DFT results

[MACE-MPA-0 (machine-learned potential)] PdCuAsO in P4/nmm: lowest Γ-point phonon frequency excluding acoustic modes (imaginary reported as negative) = 29.35 cm-1
[PBEsol] CaYS2 in P4/mmm: lowest Γ-point phonon frequency excluding acoustic modes (imaginary reported as negative) = 122.1 cm-1